sinoite (disilicon dinitride oxide), Si-site Co (Co_Si), overall spin moment 5 μB when the defect charge is 0, 4 μB when it is -1 | r2SCAN + one-dimensional multiphonon theory with HSE06 coupling (remark: other routes probably dominate; such values missed their lab check badly, and real capture can be far faster) | hole capture cross section by direct multiphonon emission at 300 K for the defect in charge state -1 1.1e-16 cm²
bare (111)-oriented rhodium surface, Al atom (bonded to N, and to 3 Rh of the surface) of intact adsorbed AlH3(NMe3), at a coverage of 1.01/nm² | r2SCAN+rVV10 (remark: partly dissociated, with a bond stretched by over 18%) | r(Al-N) 1.98 angstrom | d(Al–Rh_surf) 2.35 angstrom | height above the topmost non-hydrogen atom of the adsorbate-free surface 1.8 angstrom
reaction AlCl* → Al* + Cl* on Al/Cu-terminated θ-CuAl2(101) | harmonic transition-state theory on rev-vdW-DF2 (remark: this method missed its lab check on barriers) | log10 of the forward rate coefficient in s⁻¹ at 200 °C 8.1 | log10 of the forward rate coefficient in s⁻¹ at 300 °C 8.8 | log10 of the forward rate coefficient in s⁻¹ at 400 °C 9.3 | log10(k_rev/s⁻¹) at 300 °C, per site at unit coverages 9.1 | base-10 logarithm of the reactive sticking coefficient at 300 °C 0.0
amorphous In-Zn oxide (In:Zn = 2:1), O atom (bonded to 3 In and 1 Zn; 3.39 Å from the defect) at interstitial H (charge -1; as H on metal; nearest metals Zn at 1.7 Å, In at 1.9 Å, In at 2.7 Å, In at 3.1 Å and In at 3.2 Å) | HSE06 on r2SCAN geometries (remark: such values missed their lab check; a learned potential made the glass; usually not the lowest form at this charge; the sign means little, as η is near 1) | ¹⁷O quadrupolar coupling constant C_Q 2.17 MHz